Computed values

With HSE12s, we obtain for Ti<sub>4</sub>NbGe<sub>3</sub> (No. 140) a density of states within about 0.4 eV of the Fermi level of 0.558 states/eV per atom. Calculations on Ca<sub>3</sub>GeN<sub>3</sub> (No. 148) with mBJ yield a hole mass (harmonic mean over directions) of 1.328 m_e.